Calculated properties

LiInI₄O₁₂, I-site Sn (site 2 of 2) in a sheet, 1 in 8
functional: DFT (r2SCAN)
remark: doubtful
EA: 5.96 eV